Calculated properties

When the (110) IrKCs₂F₆ surface (Fm3̄m, cubic) (12.8 Å thick layer) is calculated with DFT-HSE06, the calculated bandgap energy is 3.53 eV.
When SnNb₄Ca₄Ge₃ (Amm2, orthorhombic) is calculated with HISS, the calculated bandgap energy is 0.00 eV.
When an isolated sheet of BiTi (P4/nmm, tetragonal) (1L nanosheet) is calculated with r2SCAN+D3(BJ), the calculated bandgap energy is 0.00 eV.
When Sc₂SiTe (R3̄m, rhombohedral) is calculated with r2SCAN+SOC, the calculated bandgap energy is 0.00 eV.
We ran DFT-HSE06 on Au₄PtPdCa (I4̄m2, tetragonal) and found that its calculated bandgap energy is 0.00 eV.
When the (110) Ir₅MoV₄ surface (P4/mmm, tetragonal) (7.7 Å thick layer) is calculated with r2SCAN+SOC, the calculated bandgap energy is 0.00 eV.
When LuAlH6 (Fm-3m) is calculated with DD-r2SCANH, the calculated bandgap energy is 4.93 eV.
We ran DFT-HSE06 on the (010) Zn₃CuAg₂ surface (Cmmm, orthorhombic) (19.0 Å thick layer) and found that its calculated bandgap energy is 0.00 eV.
When the (110) ZnRu₂Y₃ surface (P4/mmm, tetragonal) (4.8 Å thick layer) is calculated with DFT-HSE06, the calculated bandgap energy is 0.00 eV.
We ran DFT-HSE06 on the (010) InAgMg₂S₄ surface (Cm, monoclinic) (10.1 Å thick layer) and found that its calculated bandgap energy is 2.29 eV.
We ran DFT-HSE06 on GaIn₄As₄Sb (Imm2, orthorhombic) and found that its calculated bandgap energy is 0.20 eV.
When a slab cut parallel to the (112̄0) plane of Nb₂Ta₂C₃ (approximately 8 Å thick, indexed in the unit cell of the ordered structure) is calculated with DFT-HSE06, the calculated bandgap energy is 0.00 eV.
When the (001) TiK₂Br₄I₂ surface (C2/m, monoclinic) (12.5 Å thick layer) is calculated with DFT-HSE06, the calculated bandgap energy is 2.44 eV.
When the (100) Al₂BP₂As surface (I4̄m2, tetragonal) (9.1 Å thick layer) is calculated with DFT-HSE06, the calculated bandgap energy is 0.57 eV.
When the (001) Zn₄Rh₂Mg₃ surface (C2/m, monoclinic) (7.7 Å thick layer) is calculated with DFT-r2SCAN, the calculated bandgap energy is 0.00 eV.
We ran DFT-r2SCAN on an isolated sheet of VSe₂ (P6₃/mmc, hexagonal) (1L nanosheet) and found that its calculated bandgap energy is 0.00 eV.
When the (110) Ni₄Pt₄CoFe surface (P4mm, tetragonal) (5.6 Å thick layer) is calculated with DFT-HSE06, the calculated bandgap energy is 0.00 eV.
We ran HISS on Lu4Sc2IrO12 (P1) and found that its calculated bandgap energy is 2.84 eV.
When a slab cut parallel to the (001) plane of Pt₂Ta (thickness ≈ 8 Å, indexed as {11-20} in the underlying hexagonal cell, V substituted for the outermost Ta) is calculated with DFT-HSE06, the calculated bandgap energy is 0.00 eV.
When Pd₃CoV₁₂ (Fm3̄, cubic) is calculated with mBEEF, the calculated bandgap energy is 0.00 eV.
We ran M05-2X on SnIn₂CdP₄ (I4̄2m, tetragonal) and found that its calculated bandgap energy is 3.23 eV.
When the (112̄0) Al₄P₃As surface (P3m1, trigonal) (5.8 Å thick layer) is calculated with GW (G0W0 from PBEsol), the calculated bandgap energy is 2.46 eV.
When the (010) CoPTe surface (Pca2₁, orthorhombic) (11.6 Å thick layer) is calculated with GW (G0W0 from PBE), the calculated bandgap energy is 0.84 eV.
When W₂HfO₈ (C2/m, monoclinic) is calculated with GW (G0W0 from r2SCAN), the calculated bandgap energy is 5.85 eV.